compound & symmetry & system & method & result \\
\hline
InGa$_3$Te$_2$S$_2$ & P3m1, trigonal & shear strain of +2.25% between the [1$\bar{1}$00] and [11$\bar{2}$0] directions & r²SCAN+D3(BJ) & energy difference ΔE with respect to the unstrained lattice 1.277 meV per atom; shear component of the stress tensor 0.676 GPa \\
HfSiO$_4$ & I4$_1$/amd, tetragonal & shear strain of +1.5% between the [110] and [001] directions & r²SCAN & energy difference ΔE with respect to the unstrained lattice 0.904 meV per atom; shear component of the stress tensor 1.790 GPa \\
wurtzite GaN & P63mc & +3% biaxial strain in the (10-10) plane & GFN1-xTB (tight binding) & energy difference ΔE with respect to the unstrained lattice 13.76 meV per atom; mean in-plane normal stress in the tension-positive convention 5.423 GPa \\
BaIrF$_6$ & R$\bar{3}$m, rhombohedral & -0.75% (11$\bar{2}$0) biaxial strain & SevenNet-l3i5 (machine-learned potential) & energy difference ΔE with respect to the unstrained lattice 0.467 meV per atom; mean in-plane normal stress in the tension-positive convention -0.669 GPa \\
Hg2Zn4S5Se & R3m & -1% biaxial strain in the (0001) plane & DFT-LDA & energy difference ΔE with respect to the unstrained lattice 1.662 meV per atom; mean in-plane normal stress in the tension-positive convention -1.275 GPa \\
Bi4Sb2S3 & P-3m1 & +2.25% biaxial strain in the (0001) plane, other dimensions held & r²SCAN+D3(BJ) & energy difference ΔE with respect to the unstrained lattice 10.80 meV per atom; mean in-plane normal stress in the tension-positive convention 2.575 GPa \\
zinc-blende MgTe & - & +1.6% (001) biaxial strain & r²SCAN & energy difference ΔE with respect to the unstrained lattice 2.066 meV per atom; mean in-plane normal stress in the tension-positive convention 0.591 GPa \\
InBiO4 & Cmmm & -1.5% biaxial strain in the (001) plane & r²SCAN+D3(BJ) & energy difference ΔE with respect to the unstrained lattice 4.516 meV per atom; mean in-plane normal stress in the tension-positive convention -3.679 GPa \\
2H-YCuO2 & P63/mmc & +2.4% shear strain between [11-20] and [1-100] & TM & energy difference ΔE with respect to the unstrained lattice 1.634 meV per atom; shear component of the stress tensor 1.363 GPa \\
TiSiO$_4$ & I$\bar{4}$, tetragonal & +1% (001) biaxial strain & SevenNet-0 (machine-learned potential) & energy difference ΔE with respect to the unstrained lattice 1.050 meV per atom; mean in-plane normal stress in the tension-positive convention 0.806 GPa \\
SrIrZn$_2$ & R3m, rhombohedral & -3% (0001) biaxial strain & SevenNet-l3i5 (machine-learned potential) & energy difference ΔE with respect to the unstrained lattice 25.05 meV per atom; mean in-plane normal stress in the tension-positive convention -5.870 GPa \\
In$_3$Ga$_4$P$_6$As & R3m, rhombohedral & ε$_{biax}$ = +3% in the (0001) plane, all other strains zero & r²SCAN & energy difference ΔE with respect to the unstrained lattice 21.86 meV per atom; mean in-plane normal stress in the tension-positive convention 4.751 GPa \\
MgHf$_3$N$_4$ & Pm$\bar{3}$m, cubic & shear strain of +2.4% between the [001] and [110] directions & PET-OMAD-S (machine-learned potential) & energy difference ΔE with respect to the unstrained lattice 3.160 meV per atom; shear component of the stress tensor 3.833 GPa \\
SrBi$_2$O$_4$ & C2/m, monoclinic & -0.75% (100) biaxial strain & rVV10 & energy difference ΔE with respect to the unstrained lattice 0.521 meV per atom; mean in-plane normal stress in the tension-positive convention -0.603 GPa \\
stannite-type Cu$_2$ZnSnSe$_4$ & - & -1% (110) biaxial strain & r²SCAN+D3(BJ) & energy difference ΔE with respect to the unstrained lattice 1.675 meV per atom; mean in-plane normal stress in the tension-positive convention -1.194 GPa \\
CaN$_2$Cl$_2$ & C2/m, monoclinic & +1.6% (001) biaxial strain & rVV10 & energy difference ΔE with respect to the unstrained lattice 1.321 meV per atom; mean in-plane normal stress in the tension-positive convention 0.522 GPa \\